Simulation summary

Q: What does GGA-PBEsol give for MnP-type nickel monogermanide(100) surface (5.3 Å thin film) (remark: doubtful)?
A: The density of states within about 0.2 eV of the Fermi level is 0.517 states/eV per atom.

Task: estimate the GGA-PBEsol result for Nb4C3(11-20) surface in R3m (6.2 Å thin film).
Answer: density of states within about 0.2 eV of the Fermi level 0.762 states/eV per atom

Q: What does r²SCAN give for elemental iron (Fe) in Fm-3m (remark: doubtful)?
A: The density of states within about 0.2 eV of the Fermi level is 1.566 states/eV per atom and the mean Fermi velocity is 3.830 10⁵ m/s.

Q: What does GGA-PBE give for anti-NiAs-type niobium(III) nitride?
A: The density of states within about 0.2 eV of the Fermi level is 0.205 states/eV per atom and the mean Fermi velocity is 4.463 10⁵ m/s.

Task: estimate the GGA-PBE result for the (111) surface of NiTi2 in Fm-3m (10.1 Å film).
Answer: density of states within about 0.2 eV of the Fermi level 1.793 states/eV per atom

Task: estimate the GGA-PBE result for Ta2VC3(110) surface in I4/mmm (6.6 Å thin film).
Answer: density of states within about 0.2 eV of the Fermi level 0.536 states/eV per atom

Q: What does optB88-vdW give for TaNb3AsP3 in Cm (remark: doubtful)?
A: The density of states within about 0.2 eV of the Fermi level is 0.146 states/eV per atom.

Q: What does LDA give for the (001) surface of HfVGe in I4/mmm (21.6 Å film)?
A: The density of states within about 0.2 eV of the Fermi level is 0.652 states/eV per atom.